DFT results

Within r2SCAN meta-GGA, Ni12Sn3As (P4/mmm) is found to have an electrons per atom (filled shells, Ni 3d) of 8.9, a band centre from the Fermi level (filled shells, Ni 3d) of -1.91 eV, an electrons per atom (filled shells, Sn 5s) of 1.5, a band centre from the Fermi level (filled shells, Sn 5s) of -8.68 eV, an electrons per atom (filled shells, Sn 5p) of 2.9 and a band centre from the Fermi level (filled shells, Sn 5p) of -4.69 eV.